Computed values

## CH$_{3}$CH(CH$_{3}$)OH* → CH$_{3}$CH(CH$_{3}$)O* + H* on Cp-precovered Ir(111) (1.9 Cp/nm²), 1.61 nm² of surface per periodic cell
harmonic transition-state theory on rev-vdW-DF2 results
remark: this method missed its lab check on clean surfaces' barriers; the layer has a lower arrangement that the search missed; may be too fast, as any rise to the separated fragments isn't counted
log10 of the forward rate constant in s⁻¹ (200 °C): 7.8
log10 of the forward rate constant in s⁻¹ (300 °C): 8.6
log10 of the forward rate constant in s⁻¹ (400 °C): 9.2